formula  symmetry  case  theory  lowest optical phonon at the zone centre (negative if imaginary) [cm⁻¹]
LaH2  Fm-3m  on the lattice of LuH2  optB88-vdW  1221
Cd4HgTe5  R3m  -  Stillinger-Weber (force field)  26.90